Within r²SCAN, Hf on Y's site next to Si on Y's site in cubic Y2O3 [Ia-3] (charge -2, on the Y site with 6 O at 2.25 to 2.33 Å and the Y site with 6 O at 2.28 Å) (remark: such values missed their lab check, which had only other elements) is found to have an Y 3d binding energy shift relative to defect-free bulk in the initial-state approximation (single atom 2.9 Å from the defect centre) of -0.24 eV, an Y 3d binding energy shift relative to defect-free bulk in the initial-state approximation (single atom 3.3 Å from the defect centre) of -0.64 eV, an Y 3d binding energy shift relative to defect-free bulk in the initial-state approximation (single atom 3.8 Å from the defect centre) of -0.66 eV, an Y 3d binding energy shift relative to defect-free bulk in the initial-state approximation (single atom 4.1 Å from the defect centre) of -0.89 eV and an Y 3d binding energy shift relative to defect-free bulk in the initial-state approximation (single atom 4.4 Å from the defect centre) of -0.58 eV.